DFT results

| crystal | space group | method | electron mobility in the photodiode [cm² V⁻¹ s⁻¹] | μ_p in the photodiode [cm² V⁻¹ s⁻¹] |
|---|---|---|---|---|
| 2H-WTe2 | P63/mmc | AMSET (on HSE06's bands) | 947.9 | 1117.6 |
| AuAsS | Pca21 | AMSET (on HSE06's bands) | 317.4 | 107.1 |